First-principles data

Cu3Al2InO6 [C2/m] by GGA-PBEsol → formation enthalpy -1.80 eV/atom
NbTiC<sub>2</sub> [P4/mmm] by GGA-PBE → formation enthalpy -0.79 eV/atom
NbHfC<sub>2</sub> [P4/mmm], 1:1 superlattice by RPBE → formation enthalpy -0.81 eV/atom
YB6 [Pm-3m] by TPSS → formation enthalpy -0.43 eV/atom